When trigonal Ca3N2 (10-11) (space group P-3m1, no. 164) (8.9 Å thick film) is calculated with LDA, the conduction band minimum below the vacuum level is 1.82 eV. We ran rVV10 on a two-dimensional (2D) nanosheet of monoclinic ordered Sb2S1.5Te1.5 (space group P2/m, no. 10) (1L nanosheet) and found that its conduction band minimum below the vacuum level is 5.14 eV. When orthorhombic Ti2VO4 (100) (space group Fdd2, no. 43) (7.1 Å thick film) is calculated with r2SCAN (remark: doubtful), the conduction band minimum below the vacuum level is 3.78 eV. When cubic Fr2RbLuF6 (110) (space group Fm-3m, no. 225) (10.2 Å thick film) is calculated with PBEsol, the conduction band minimum below the vacuum level is 1.87 eV. We ran vdW-DF3-opt1 on the (100) surface of Pb3O4 (space group Pbam) (17.0 Å film) and found that its conduction band minimum below the vacuum level is 4.88 eV. When v_H^{0} (site 4 of 4) in a sheet of CuC3NH4I (40 atoms/cell) is calculated with HSE06, the conduction band minimum below the vacuum level is 4.01 eV. When monoclinic AlBN2 (010) (space group Pc, no. 7) (16.9 Å thick film) is calculated with HISS, the conduction band minimum below the vacuum level is 1.39 eV. When tetragonal CdSn4Te5 (110) (space group I4, no. 79) (20.9 Å thick film) is calculated with HSE06, the conduction band minimum below the vacuum level is 4.21 eV.